{"formula": "TaOF3", "sg": "#136", "xc": "r2SCAN+rVV10 shifted to the HSE06 gap", "refractive index at 589 nm (across c)": 1.66, "refractive index at 589 nm (along c)": 2.01}
{"formula": "GaSiS3", "sg": "#162", "xc": "r2SCAN+rVV10", "energy above hull [meV/atom]": 107, "cohesive energy [eV/atom]": 4.07, "density [g/cm³]": 3.23}
{"formula": "La3Mg7Rh4", "sg": "#12", "xc": "r²SCAN", "states at the Fermi level per eV per atom of its element (La 5d)": 0.75, "states at the Fermi level per eV per atom of its element (La 4f)": 0.076, "states at the Fermi level per eV per atom of its element (Rh 4d)": 0.31}
{"formula": "YbMg2FeH8", "sg": "#164", "xc": "HSE06", "calculated band gap [eV]": 1.80}
{"formula": "La10In3Sb3", "sg": "P-62m", "xc": "r²SCAN", "field gradient Vzz (In) [×10²¹ V/m²]": 2.83, "field gradient's asymmetry (In)": 0.32, "quadrupole coupling size (In) [MHz]": 52.9, "highest NQR line (In) [MHz]": 8.74, "field gradient Vzz (Sb) [×10²¹ V/m²]": -6.42, "field gradient's asymmetry (Sb)": 0.87}
{"formula": "La2Ni3Rh", "sg": "R-3m", "xc": "r²SCAN", "wavelength (dip in reflectance) [nm]": 590, "reflectance (dip in reflectance) [%]": 51}
{"formula": "Co2IrSi", "sg": "#216", "xc": "r²SCAN", "mean Bader basin volume (Co) [Å³]": 9.9, "mean Bader basin volume (Ir) [Å³]": 18.1, "mean Bader basin volume (Si) [Å³]": 9.7}
{"formula": "C32H30CoN2O10", "sg": "P-1", "xc": "r2SCAN+rVV10", "formation energy [eV per atom]": -0.32}
{"formula": "TbB12", "sg": "#225", "xc": "r²SCAN", "nearest neighbours (B–B) [Å]": 1.72, "nearest neighbours (Tb–B) [Å]": 2.79}
{"formula": "SrIr2Al5", "sg": "Immm", "xc": "r²SCAN", "elastic constant (C44) [GPa]": 36.5, "elastic constant (C55) [GPa]": 45.1, "elastic constant (C66) [GPa]": 65.0}
{"formula": "TiCu2Ga3", "sg": "Cmmm", "xc": "r²SCAN", "interband ε2 (3 eV)": 21, "interband ε2 (5 eV)": 9.7}
{"formula": "PdSe2Br2", "sg": "#12", "xc": "r2SCAN+rVV10", "energy above hull [meV/atom]": 0.0, "cohesive energy [eV/atom]": 2.87, "density [g/cm³]": 5.74}